Simulation summary

Compound	Symmetry	System	Method	Remark	Energy change of the overall reaction per etched atom [eV]
bulk solid phase of NiCl2	R-3m	etch reaction NiCl2(s) + 2 NMe3(g) → NiCl2(NMe3)2(g)	ωB97M-V//r2SCAN+rVV10	only r2SCAN+rVV10 has a lab check's verdict	-0.09